First-principles data

| formula | symmetry | theory | remark | formation energy with spin-orbit coupling [eV/atom] |
|---|---|---|---|---|
| PrNpO4 | #166 | r2SCAN | 4f levels left out | -3.565 |
| K2Ho2US6 | #12 | r2SCAN+rVV10 | 4f levels left out | -2.073 |
| Tm6UO12 | R-3 | r2SCAN | 4f levels left out | -3.939 |
| Pt7Ag3 | #38 | r2SCAN | - | 0.032 |
| K3Ho3NpS8 | R-3m | r2SCAN+rVV10 | 4f levels left out | -2.120 |
| K3Ho3US8 | #166 | r2SCAN+rVV10 | 4f levels left out | -2.107 |
| TbUSe4 | #12 | r2SCAN+rVV10 | 4f levels left out | -1.648 |
| K3Sm3NpS8 | #166 | r2SCAN+rVV10 | 4f levels left out | -2.095 |